BEEF-vdW on rev-vdW-DF2 geometries predicts that an ordered monolayer of C6H6O (R-OH → RO* + ½ H2, R = phenyl) on bare Al(111) surface (4.84 × 10¹⁴ molecules/cm², 2 per cell) (remark: not checked against measurements) has a φ (uncoated substrate) of 4.28 eV. DFT-r2SCAN predicts that a defect pair of N replacing O and Ge replacing Y in cubic yttria [Ia-3, No. 206] (charge +1, C1 symmetry, local vibrational mode: the 4th highest of 4, mostly of atoms other than the defect's N) (remark: may lie within the host's longitudinal optical band) has a mode kinetic energy fraction on O at 2.85 Å from the defect's N of 0.17, a fractional contribution to the mode kinetic energy from an O atom in the neighbourhood of the defect of 0.17, a mode kinetic energy fraction on O at 3.01 Å from the defect's N of 0.16, a mode kinetic energy fraction on O at 3.03 Å from the defect's N of 0.05 and a kinetic energy distribution (KED) fraction for one germanium atom 1.86 Å from the defect's nitrogen of 0.05. ωB97X-D3(BJ) gives the transition state of the gas-phase oxidative addition IrCp + CH4 → IrH(CH3)Cp (singlet path, step 2 of 2) a C-H internuclear distance for the bond broken in going from reactants to products of 1.22 Å, a carbon-hydrogen bond order from Mayer analysis for the bond that the reaction breaks of 0.68, an Ir–C distance (bond formed in the reaction) of 2.11 Å, a Mayer bond order for the iridium–carbon bond established in the course of the reaction of 0.56, an Ir–H distance (bond formed in the reaction) of 1.77 Å and a Mayer bond order for the iridium–hydrogen bond established in the course of the reaction of 0.35. transition-state theory on r2SCAN+rVV10 predicts that the reaction Si2H5* → SiH2* + SiH3* (decomposition of an adsorbed fragment; the group's SiH3 moves to a surface Ge atom that is three or more bonds from its site, and its Si atom bonds to a surface Ge atom that is two bonds from its site) at the two atoms of one dimer (Ge-Si2H5 and Ge-H) on Ge monolayer on Si(001)-(2×1), bare except at the reaction site (slab model with a 2.36 nm² lateral cell) (remark: this method missed its lab check on barriers; a lower path may exist; a state with two lone dangling bonds may have a lower, spin-polarized form; the reference surface relaxed to a lower form) has a log10 of the rate coefficient for crossing the barrier, in s⁻¹, at 600 °C of -0.3. r2SCAN ΔSCF on HSE06 geometries gives an O atom (bonded to 3 Al at 1.81 to 1.88 Å; 5.4 Å from the defect's centre; 3.2 Å into the amorphous Al2O3 from the interface at the Ga face (0001) of GaN) at an O vacancy (charge 0; 1.1 Å into the amorphous Al2O3 from the interface at the Ga face (0001) of GaN) in a stack of Al2O3 film on the GaN(0001) substrate (remark: atoms' shifts narrowly missed their lab check; one small model of the interface; the glass has partly ordered; not converged with the cell's size) an O 1s core-level shift relative to the same atom in the defect-free structure of -0.13 eV. PBEsol on rescaled r2SCAN geometries predicts that interstitial Cl in tungsten [Pm-3n, No. 223] (lowest-energy site, Cl coordinated by 5 W, Cl from HCl with H2 released) (remark: not checked against measurements) has a solution energy without ZPE correction of 6.62 eV and an E_sol incl. r2SCAN ZPE of 6.66 eV. G0W0@r2SCAN + r2SCAN+rVV10 relaxation energies gives interstitial Au in alpha-arsenic selenide (remark: a lower state may be missing; spin-orbit coupling matters here, and is left out; less sure for a partly filled d or f shell; a charge may not be stable; an unsure finite-size correction; not converged with the cell's size; not checked against measurements) a (2+/3+) charge transition level above the VBM of -0.02 eV. r2SCAN+rVV10 with HSE06 band edges gives interstitial Pt in CdMg3Te4 [P-43m, No. 215] (ordered alloy phase, element-referenced platinum chemical potential: 0 eV) (remark: a lower state may be missing; not checked against measurements) a defect formation energy at the valence band maximum (q = +2) of 0.53 eV, a defect formation energy at the valence band maximum (q = +1) of 0.59 eV, a defect formation energy at the valence band maximum (q = 0) of 1.31 eV, a defect formation energy at the valence band maximum (q = -1) of 3.96 eV, a defect formation energy at the valence band maximum (q = -2) of 6.63 eV and a ΔH_f (E_F = E_VBM + E_g/2) of 1.31 eV. ωB97M-V/SMD//B3LYP-D4 with 12 explicit outer waters plus a DLPNO-CCSD(T) correction found without them predicts that the equilibrium [TaO(OH)4(H2O)]⁻ + C2H5NO2 ⇌ [TaO(C2H4NO2)(OH)3]⁻ + 2 H2O in aqueous solution (ligand, in any protonation state: acetohydroxamate) (remark: not checked against measurements, and ωB97M-V/SMD's mean absolute error on binding constants is 2.5 log units) has a log K value for the reaction at 25 °C of 7.5. r2SCAN+rVV10 gives TaCl5 on anatase TiO2(101) after fluorination to 5.2 terminal and 5.2 bridging F per nm² (0.86 intact molecules per nm²) an E_def(surface) of 0.14 eV, an adsorbate deformation energy of 0.24 eV, an adsorbate-surface interaction energy E_int at the adsorbed geometry of -1.07 eV, an E_c^nl contribution to E_ads of -0.44 eV, an adsorption ΔZPE of 0.02 eV and a highest harmonic wavenumber of the adsorbate of 417 cm^-1. binary-encounter-Bethe (BEB) theory on G0W0 levels//ωB97X-D3(BJ) predicts that gaseous RuCpMe(CO) (name: carbonyl(cyclopentadienyl)(methyl)ruthenium) (remark: not checked against measurements) has a maximum total electron-impact ionization cross section of 25.4 Å² and an electron energy at which the ionization cross section peaks of 74 eV. DFT-PBEsol predicts that a defect pair of interstitial H and Ta replacing Mo in 2H-molybdenum disulphide (2H polytype, at the measured lattice, charge 0, C2v symmetry, local vibrational mode: the highest of 4) has a harmonic vibrational frequency of 1548 cm^-1. DFT (LDA) predicts that rutile TiO2 with 1 B for Ti and 1 interstitial H in 16 formula units (lowest arrangement found, stress-free, space group P1, the ideal rutile cell's axes a ≤ b) (remark: the same calculation in PBEsol on the r2SCAN+rVV10 structure missed its lab check; the rutile cell can't hold a distortion that may lower it) has an ε_∞ along a of 6.88, an ε^∞_bb of 6.92 and an ε_∞ (E ∥ c) of 8.07. optB88-vdW//rev-vdW-DF2 gives the elementary step SiH2I2* → SiH2I* + I* on the Si termination of NiSi2(111) at 8.7 nm⁻² Cl precoverage (slab area 1.15 × 10⁻¹⁴ cm² per cell) (remark: not checked against measurements; the surface itself rearranges; the layer rearranges into a higher form than its reference, and a lower one may exist; an adsorbed state may be short-lived) a reaction energy for separately adsorbed reactants and products of 1.46 eV. r2SCAN+rVV10 predicts that the band of the bend of OH bonded to Hf and Si (mixed with the Si-O stretch of OH bonded to Si; bend of OH bonded to Si; the higher in wavenumber of 2 such; 2 modes per cell) at the reacting site before the step Hf-O-H* + SiCl4 → Hf-O-SiCl3* + HCl (earlier: HfCl4 binds at O-H and loses Cl as HCl, then H2O replaces the grafted group's Cl with OH, releasing HCl (three times)) on α-cristobalite SiO2(101) with 4.9 single silanols per nm² (1.6 nm² cell) (remark: not checked against measurements) has an IR intensity per cell from the dynamic dipole normal to the surface of 17 km/mol. r2SCAN+rVV10 gives a short-circuited TiN(111)/Hf0.5Zr0.5O2(001)/TiN(111) capacitor with a polar Pca2_1 film and Ti-terminated electrodes (8 cation planes thick, ordered alloy, rock-salt TiN strained to fit the film, abrupt single-domain model, polarization counted from cubic fluorite, with La in place of all the outermost cations and 1/2 O removed for each outermost cation at its top interface, polarized away from the top interface, planes counted from the interface that the polarization points away from) (remark: not checked against measurements; the film became distorted at an interface) a mean QTAIM charge of the cations in cation plane 7 of 2.54 e and a mean QTAIM charge of the cations in cation plane 8 of 1.99 e. DFT-HSE06 predicts that H replacing P in Al3GaP4 [P-43m, No. 215] (atomically ordered alloy) has a maximum stable charge state, q_max of 2 e. PBE0-D3(BJ)/SMD//B3LYP-D4 gives the breaking of the Si-O bond in a cluster model of SiO2, Si(OH)3-OSi(OH)2F, on reaction with HF2⁻ in the aqueous phase (associative alternative to the lowest reaction path identified, at 1 M etchant with 3 more explicit waters) (remark: this method missed its lab check) a ΔG‡ at 25 °C (maximum rise in G from the reactants or any prior minimum) of 57.1 kJ/mol. r2SCAN on r2SCAN+rVV10 geometries gives a Zr atom (in C4H13N2OZr; bonded to 2 N and O, and to 3 O of the surface) of the adsorbed product of the step O-Zr(NMe2)3* + H2O → O-Zr(NMe2)2(OH)* + HNMe2 (earlier: Zr(NMe2)4 binds at O-H and loses NMe2 as HNMe2) on hydroxylated h-La2O3(0001) with 10.0 OH nm⁻² (adsorption density 0.83 nm⁻²) (remark: one of several forms of this termination; the surface is metastable, as it has a lower form; the product may have lower forms) a ground-state partial charge on Zr from Bader analysis of 2.56 e. DFT-HSE06 gives a defect pair of Ti replacing Mg and F replacing O in magnesium oxide [Fm-3m, No. 225] (charge +1, spin 1, about C4v symmetry, nucleus: O with 5 Mg at 2.09 to 2.14 Å and 1 Ti at 2.13 Å, 2.13 Å from the atom with the most spin, mean of 4 alike) a ¹⁷O isotropic hyperfine coupling constant of 1.04 MHz, a ¹⁷O dipolar hyperfine coupling T (A∥ = a_iso + 2T) of -2.14 MHz, an eQV_zz/h at the ¹⁷O nucleus of 0.38 MHz, an asymmetry parameter η of 0.21, a spin-up minus spin-down electron count in the atom's Voronoi cell of 0.035 electrons and a PAW-sphere p spin population of the atom of 0.006 electrons. PBEsol ΔSCF on HSE06 geometries predicts that a Si atom (bonded to 2 O at 1.64 to 1.67 Å, 1 C at 1.94 Å and 1 Si at 2.50 Å; 1.4 Å from the defect's centre; 1.3 Å into the amorphous SiO2 from the interface at the C face (000-1) of 4H-SiC) at an O vacancy (charge 0; 1.7 Å into the amorphous SiO2 from the interface at the C face (000-1) of 4H-SiC) in a stack of SiO2 on the polar faces of 4H-SiC (model 3) (remark: atoms' shifts narrowly missed their lab check; one small model of the interface; the frozen core made Si's shifts 12% too large in test molecules; includes this model's interface dipole) has a Si 2p binding energy minus its average over interior sites of the 4H-SiC without the defect of 1.27 eV, an initial-state part of ΔE_B(Si 2p) w.r.t. the mean E_B of interior sites in 4H-SiC with the defect absent of 0.92 eV and a Si 2p binding energy shift due to final-state effects, relative to the average inside the 4H-SiC with the defect absent of 0.35 eV. LDA on rescaled PBEsol geometries gives the step edge parallel to [0001] between (10-10) terraces of cobalt [P63/mmc, No. 194] (vicinal surface: (2-1-10), unreconstructed, step height: one layer, terrace width: 3.7 Å, terrace termination: short d_12, edge termination: lowest PBEsol energy, min. CN: 7 (Co)) (remark: such dipoles came out smaller than the few measured ones) a dipole moment per step-edge period μ_step (positive for a work function decrease) of 0.143 D. binary-encounter-Bethe (BEB) theory on G0W0 levels//ωB97X-D3(BJ) gives gaseous W(CO)4(SMe2) (name: tetracarbonyl(dimethyl sulfide)tungsten) (remark: not checked against measurements) a maximum total electron-impact ionization cross section of 29.3 Å² and an electron energy at which the ionization cross section peaks of 76 eV. DD-RSH-CAM predicts that Au replacing Zr in zircon-type ZrSiO4 has a ZPL (e⁻ capture at q = -1) of 4.90 eV, a reorganisation energy λ for electron capture by a centre of charge -1 of 1.37 eV, a mean phonon energy E_ph for capture of an electron by the -1 charge state of 85 meV, a lower bound on the electron–phonon coupling strength (Huang–Rhys S) for electron capture at defect charge -1 of 16.3, a classical energy barrier to non-radiative electron capture by the defect in charge state -1 of 2.26 eV and an E_em (radiative e⁻ capture, initial charge -1) of 3.53 eV.